First-principles data

DFT-LDA predicts that Ga7Al (Fm-3m) has a volume of 16.9 Å³ per atom.

GGA-PBEsol predicts that Co₂ILa₂ (P6̄m2, #187) has a volume of 24.2 Å³ per atom.